r²SCAN+rVV10 gives CaRhB (space group P4/nmm, #129) a width of the energy range where the principal components of Re ε differ in sign of 0.00 eV and a mean interband ε″ (800–2500 nm) of 32.
r2SCAN predicts that Tm4Os7Ge6 (space group Im-3m, #229) has a Bader partial charge averaged over Tm sites of 1.66 e, a Bader partial charge averaged over Os sites of -0.75 e and a Bader partial charge averaged over Ge sites of -0.23 e.
r²SCAN+rVV10 gives ordered Ba0.5Sr0.5Sb (space group P-62m, #189) a CBM effective mass of 0.25 mₑ.
r²SCAN+U predicts that Ba10NiTi8NbO30 (space group I4/mmm, #139) has a Nb quadrupolar coupling constant C_Q (absolute value) of 16.2 MHz and a maximum niobium nuclear quadrupole resonance (NQR) frequency of 2.70 MHz.